Calculated properties

According to r2SCAN + spin-orbit coupling, BeRb2GeO4 (space group Fddd, No. 70) has a SOC-induced valence-band spin splitting of 0.00 meV, a spin-splitting parameter α of the valence band of 0.00 eV Å, a conduction band spin-splitting energy of 0.00 meV and a linear spin-splitting coefficient of the conduction band of 0.00 eV Å. According to r2SCAN + spin-orbit coupling, K2PbSnCl6 (potassium lead tin chloride) (space group R3, No. 146) has a SOC-induced valence-band spin splitting of 21 meV, a spin-splitting parameter α of the valence band of 0.31 eV Å, a conduction band spin-splitting energy of 250 meV and a linear spin-splitting coefficient of the conduction band of 1.2 eV Å. At the r2SCAN + spin-orbit coupling level, minyulite (KAl2(PO4)2(OH)·4H2O) shows a SOC-induced valence-band spin splitting of 6 meV and a conduction band spin-splitting energy of 0.00 meV. According to r2SCAN + spin-orbit coupling, RbCsSiS3 (space group C2/m, No. 12) has a SOC-induced valence-band spin splitting of 0.00 meV, a spin-splitting parameter α of the valence band of 0.00 eV Å, a conduction band spin-splitting energy of 0.00 meV and a linear spin-splitting coefficient of the conduction band of 0.00 eV Å. At the r2SCAN + spin-orbit coupling level, ternary skutterudite Ge3Ir2Se3 (space group R-3) shows a SOC-induced valence-band spin splitting of 0.00 meV, a spin-splitting parameter α of the valence band of 0.00 eV Å, a conduction band spin-splitting energy of 0.00 meV and a linear spin-splitting coefficient of the conduction band of 0.00 eV Å. At the r2SCAN + spin-orbit coupling level, K2SrTa2O7 (space group I4/mmm) shows a SOC-induced valence-band spin splitting of 0.00 meV, a spin-splitting parameter α of the valence band of 0.00 eV Å, a conduction band spin-splitting energy of 0.00 meV and a linear spin-splitting coefficient of the conduction band of 0.00 eV Å. According to r2SCAN + spin-orbit coupling, Rb2KPaSe4 (rubidium potassium protactinium selenide) (space group P2/m, No. 10) has a SOC-induced valence-band spin splitting of 0.00 meV, a spin-splitting parameter α of the valence band of 0.00 eV Å, a conduction band spin-splitting energy of 0.00 meV and a linear spin-splitting coefficient of the conduction band of 0.00 eV Å. According to r2SCAN + spin-orbit coupling, CsSeO2Cl (space group P21/m) has a SOC-induced valence-band spin splitting of 0.00 meV, a spin-splitting parameter α of the valence band of 0.00 eV Å, a conduction band spin-splitting energy of 0.00 meV and a linear spin-splitting coefficient of the conduction band of 0.00 eV Å. According to r2SCAN + spin-orbit coupling, IrTaO4 (iridium tantalum oxide) (space group I4_1md, No. 109) has a SOC-induced valence-band spin splitting of 17 meV and a conduction band spin-splitting energy of 120 meV. According to r2SCAN + spin-orbit coupling, Cu2InGaSe4 (copper indium gallium selenide) (space group I-42m, No. 121) has a SOC-induced valence-band spin splitting of 8 meV, a spin-splitting parameter α of the valence band of 1.0 eV Å, a conduction band spin-splitting energy of 7 meV and a linear spin-splitting coefficient of the conduction band of 1.1 eV Å. At the r2SCAN + spin-orbit coupling level, FrHCl2 (space group Immm, No. 71) shows a SOC-induced valence-band spin splitting of 0.00 meV, a spin-splitting parameter α of the valence band of 0.00 eV Å, a conduction band spin-splitting energy of 0.00 meV and a linear spin-splitting coefficient of the conduction band of 0.00 eV Å. According to r2SCAN + spin-orbit coupling, C21H15ClO2S (space group P-1, No. 2) has a SOC-induced valence-band spin splitting of 0.00 meV, a spin-splitting parameter α of the valence band of 0.00 eV Å, a conduction band spin-splitting energy of 0.00 meV and a linear spin-splitting coefficient of the conduction band of 0.00 eV Å. According to r2SCAN + spin-orbit coupling, KBaYBr6 (potassium barium yttrium bromide) (space group P-31c, No. 163) has a SOC-induced valence-band spin splitting of 0.00 meV, a spin-splitting parameter α of the valence band of 0.00 eV Å, a conduction band spin-splitting energy of 0.00 meV and a linear spin-splitting coefficient of the conduction band of 0.00 eV Å. According to r2SCAN + spin-orbit coupling, CsLiMgS2 (cesium lithium magnesium sulfide) (space group I-4m2, No. 119) has a SOC-induced valence-band spin splitting of 25 meV and a conduction band spin-splitting energy of 0.00 meV. According to r2SCAN + spin-orbit coupling, YAgW2O8 (yttrium silver tungsten oxide) (space group C2/m, No. 12) has a SOC-induced valence-band spin splitting of 0.00 meV, a spin-splitting parameter α of the valence band of 0.00 eV Å, a conduction band spin-splitting energy of 0.00 meV and a linear spin-splitting coefficient of the conduction band of 0.00 eV Å. At the r2SCAN + spin-orbit coupling level, K3PaSe8 (potassium protactinium selenide) (space group I-42m, No. 121) shows a SOC-induced valence-band spin splitting of 0.00 meV, a conduction band spin-splitting energy of 29 meV and a linear spin-splitting coefficient of the conduction band of 0.16 eV Å. According to r2SCAN + spin-orbit coupling, Cu2MgRh4S8 (space group R-3m) has a SOC-induced valence-band spin splitting of 0.00 meV, a spin-splitting parameter α of the valence band of 0.00 eV Å, a conduction band spin-splitting energy of 0.00 meV and a linear spin-splitting coefficient of the conduction band of 0.00 eV Å. According to r2SCAN + spin-orbit coupling, Sr2Bi2O5 (strontium bismuth oxide) (space group P2_1/c, No. 14) has a SOC-induced valence-band spin splitting of 0.00 meV, a spin-splitting parameter α of the valence band of 0.00 eV Å, a conduction band spin-splitting energy of 0.00 meV and a linear spin-splitting coefficient of the conduction band of 0.00 eV Å. At the r2SCAN + spin-orbit coupling level, C16H12Cl2N4Zn (space group P-1, No. 2) shows a SOC-induced valence-band spin splitting of 0.00 meV, a spin-splitting parameter α of the valence band of 0.00 eV Å, a conduction band spin-splitting energy of 0.00 meV and a linear spin-splitting coefficient of the conduction band of 0.00 eV Å. At the r2SCAN + spin-orbit coupling level, C20H16O2 (space group P-1, No. 2) shows a SOC-induced valence-band spin splitting of 0.00 meV, a spin-splitting parameter α of the valence band of 0.00 eV Å, a conduction band spin-splitting energy of 0.00 meV and a linear spin-splitting coefficient of the conduction band of 0.00 eV Å. According to r2SCAN + spin-orbit coupling, Li2AgLaCl6 (lithium silver lanthanum chloride) (space group R3, No. 146) has a SOC-induced valence-band spin splitting of 33 meV and a conduction band spin-splitting energy of 4 meV. According to r2SCAN + spin-orbit coupling, Ca2ZnAsN (space group P21/m) has a SOC-induced valence-band spin splitting of 0.00 meV, a spin-splitting parameter α of the valence band of 0.00 eV Å, a conduction band spin-splitting energy of 0.00 meV and a linear spin-splitting coefficient of the conduction band of 0.00 eV Å. According to r2SCAN + spin-orbit coupling, AlTe (space group P-6m2) has a SOC-induced valence-band spin splitting of 0.00 meV and a conduction band spin-splitting energy of 0.00 meV. At the r2SCAN + spin-orbit coupling level, C17H10Br2F2N6 (space group P2_1/m, No. 11) shows a SOC-induced valence-band spin splitting of 0.00 meV, a spin-splitting parameter α of the valence band of 0.00 eV Å, a conduction band spin-splitting energy of 0.00 meV and a linear spin-splitting coefficient of the conduction band of 0.00 eV Å. At the r2SCAN + spin-orbit coupling level, Ca6N2Se3 (space group R-3c, No. 167) shows a SOC-induced valence-band spin splitting of 0.00 meV, a spin-splitting parameter α of the valence band of 0.00 eV Å, a conduction band spin-splitting energy of 0.00 meV and a linear spin-splitting coefficient of the conduction band of 0.00 eV Å. According to r2SCAN + spin-orbit coupling, tetragonal SrC2 has a SOC-induced valence-band spin splitting of 0.00 meV, a spin-splitting parameter α of the valence band of 0.00 eV Å, a conduction band spin-splitting energy of 0.00 meV and a linear spin-splitting coefficient of the conduction band of 0.00 eV Å. According to r2SCAN + spin-orbit coupling, YGaS3 (yttrium gallium sulfide) (space group Ama2, No. 40) has a SOC-induced valence-band spin splitting of 0.00 meV and a conduction band spin-splitting energy of 0.00 meV. At the r2SCAN + spin-orbit coupling level, Hg2(H4TeO6)(H6TeO6)·2H2O (space group P-1, No. 2) shows a SOC-induced valence-band spin splitting of 0.00 meV, a spin-splitting parameter α of the valence band of 0.00 eV Å, a conduction band spin-splitting energy of 0.00 meV and a linear spin-splitting coefficient of the conduction band of 0.00 eV Å. At the r2SCAN + spin-orbit coupling level, LiF3 (space group R-3m) shows a SOC-induced valence-band spin splitting of 0.00 meV, a spin-splitting parameter α of the valence band of 0.00 eV Å, a conduction band spin-splitting energy of 0.00 meV and a linear spin-splitting coefficient of the conduction band of 0.00 eV Å. According to r2SCAN + spin-orbit coupling, SrNbH5 (strontium niobium hydride) (space group Pnnm, No. 58) has a SOC-induced valence-band spin splitting of 0.00 meV, a spin-splitting parameter α of the valence band of 0.00 eV Å, a conduction band spin-splitting energy of 0.00 meV and a linear spin-splitting coefficient of the conduction band of 0.00 eV Å. At the r2SCAN + spin-orbit coupling level, FrHPO3F (space group P-1, No. 2) shows a SOC-induced valence-band spin splitting of 0.00 meV, a spin-splitting parameter α of the valence band of 0.00 eV Å, a conduction band spin-splitting energy of 0.00 meV and a linear spin-splitting coefficient of the conduction band of 0.00 eV Å. At the r2SCAN + spin-orbit coupling level, Rb6ICl5 (space group C2/m, No. 12) shows a SOC-induced valence-band spin splitting of 0.00 meV, a spin-splitting parameter α of the valence band of 0.00 eV Å, a conduction band spin-splitting energy of 0.00 meV and a linear spin-splitting coefficient of the conduction band of 0.00 eV Å.